Computed values

VRh₂Zn intermetallic in Pmmm, no. 47 by r²SCAN+SOC -> magnetocrystalline anisotropy energy per unit volume 0.27 MJ/m³, E_MCA 0.091 meV per magnetic atom
K₂CrAs₂ (potassium chromium arsenide) in Ibam, no. 72 by r²SCAN+SOC -> magnetocrystalline anisotropy energy per unit volume 0.022 MJ/m³, E_MCA 0.020 meV per magnetic atom, spin-only saturation magnetization μ₀M_s 0.16 T